HSE06 predicts that A15 IrTi3 (uniaxially strained by +2.25% along [110]) has an energy relative to the unstrained cell of -6.448 meV/atom and a uniaxial stress, positive in tension of 1.315 GPa.
r2SCAN predicts that the Ti-Fe-Co compound Ti2Fe3Co2 (space group #8) (remark: doubtful) has a density of states within about 0.2 eV of the Fermi level of 0.568 states/eV per atom, a spin polarisation near the Fermi level of -15.91 % and a largest spin moment on one atom of 2.782 μB.
r2SCAN predicts that zinc-blende GaN (space group F-43m) has a theoretical band gap of 2.12 eV. In the lab, GaN (F-43m) shows a band gap of 3.23 eV (zincblende, 298 K).
HSE06 gives NpSbS (space group P4/nmm) a magnetic moment of 1.31 μB/atom.
r2SCAN gives V3CP (space group #63) (-1% isotropic strain within the (001) plane) a volume of 11.1 Å³/atom.
PET-OMat-S (machine-learned potential) gives the Ta-Mo-Rh compound TaMoRh8 (space group #65) (+2% isotropic strain within the (001) plane) a volume of 14.9 Å³/atom.
PBEsol gives the Lu-Y-In compound LuYIn6 (space group #123) (remark: doubtful) a density of states within about 0.2 eV of the Fermi level of 0.404 states/eV per atom.
PET-OMat-S (machine-learned potential) predicts that Ca2Rh3P (calcium rhodium phosphide) (space group #166) has an elastic constant C44 of 28.34 GPa, a Poisson's ratio (Hill average) of 0.336, a longitudinal speed of sound in a polycrystal of 5.103 km/s, a transverse speed of sound in a polycrystal of 2.538 km/s and an elastic Debye temperature of 329.2 K.